DFT results

Sr2Pd3Ga9 (C2/c) | DFT (r2SCAN) | Sr 4d contribution to N(E_F) in states per eV per Sr atom: 0.26 | Pd 4d contribution to N(E_F) in states per eV per Pd atom: 0.11 | Ga 4s contribution to N(E_F) in states per eV per Ga atom: 0.039 | Ga 4p contribution to N(E_F) in states per eV per Ga atom: 0.15
BiPtSe (P3m1, No. 156) | DFT (r2SCAN) | density of states at the Fermi level: 0.49 per eV per atom
In2Ir5Sn5 (I4mm, No. 107) | DFT (r2SCAN) | density of states at the Fermi level with spin-orbit coupling: 0.47 per eV per atom
ordered Zn2Ga0.5Al0.5 (Pmmm, No. 47) | DFT (r2SCAN) | imaginary dielectric function ε_2 (interband only) at 0.5 eV: 184 | imaginary dielectric function ε_2 (interband only) at 0.75 eV: 72 | imaginary dielectric function ε_2 (interband only) at 1 eV: 30 | imaginary dielectric function ε_2 (interband only) at 1.25 eV: 16 | imaginary dielectric function ε_2 (interband only) at 1.5 eV: 11 | imaginary dielectric function ε_2 (interband only) at 2 eV: 17
MgIrBi (F-43m) | DFT (r2SCAN) | density of states at the Fermi level with spin-orbit coupling: 0.77 per eV per atom
NaNpO8Te2 (P-1, No. 2), Np-237 Mossbauer data | DFT (r2SCAN) | Np Mössbauer shift δ (w.r.t. NpAl2): -75 mm/s | nuclear quadrupole coupling constant of neptunium: 236.26 mm/s | neptunium electric field gradient (V_zz): 121 ×10²¹ V/m² | asymmetry parameter of the electric field gradient at Np: 0.10
RuP3O9 (C2/c) | DFT (r2SCAN) | band gap pressure coefficient: 11.9 meV/GPa | computed band gap volume deformation potential: -0.84 eV | computed change in the smallest direct energy gap per unit volumetric strain: -0.84 eV | volume dependence of the magnetic moment, ∂ln m/∂ln V: 0.16 | incompressibility K: 70.5 GPa
AgAl5Ga (P4/mmm, No. 123) | DFT (r2SCAN) | Ag 4d contribution to N(E_F) in states per eV per Ag atom: 0.069 | Ga 4s contribution to N(E_F) in states per eV per Ga atom: 0.13 | Ga 4p contribution to N(E_F) in states per eV per Ga atom: 0.25 | Al 3p contribution to N(E_F) in states per eV per Al atom: 0.32
Pd2Rh2Sb4Sr3 (P-3m1, No. 164) | r²SCAN+rVV10 | absorption cross section per unit volume of a small sphere in water from 400 to 700 nm: 28 μm²/μm³ | absorption cross section per unit volume of a small sphere in water from 700 to 1350 nm: 8.3 μm²/μm³
C13H7F4N (Pc, No. 7) | r²SCAN+rVV10 | hole effective mass along a: 1.1 mₑ | m_h* (∥ b): 3.1 mₑ | out-of-plane hole effective mass (⊥ ab): 35 mₑ
NiSc8Zn2 (C2/m, No. 12) | DFT (r2SCAN) | average Bader charge of Sc: 1.12 e | average Bader charge of Ni: -3.47 e | average Bader charge of Zn: -2.75 e
Ca2Ga3Rh (P63/mmc, No. 194) | DFT (r2SCAN) | absorption cross section per unit volume of a small sphere in water from 400 to 700 nm: 16 μm²/μm³ | absorption cross section per unit volume of a small sphere in water from 700 to 1350 nm: 6.1 μm²/μm³